Al (aluminum) (No. 225), isolated 1.84 nm thick (111) slab, 8 ML thick | DFT-r2SCAN (remark: not checked against measurements) | energy ΔE above the bulk crystalline phase (T = 0 K) 0.100 eV/atom | excess energy per unit nominal surface area at 0 K 0.93 J/m2
amorphous HfO2 with 6.7 OH/nm², reaction O-[C3H9Si]* + HfCp(NMe2)3 → O-Hf(C5H5)(NMe2)2* + [C3H9Si]NMe2 (HfCp(NMe2)3 = (cyclopentadienyl)tris(dimethylamido)hafnium) at a full inhibitor layer of (dimethylamino)trimethylsilane (bound by SiMe3(NMe2) + H* → SiC3H9* + C2H7N; 2.5 per nm²), lateral cell area: 1.19 nm² | optB88-vdW//r²SCAN+rVV10 (remark: not checked against measurements; one patch of a glass that a learned potential made; other bonds change too) | reaction energy from the separated reactants to the adsorbed products 0.12 eV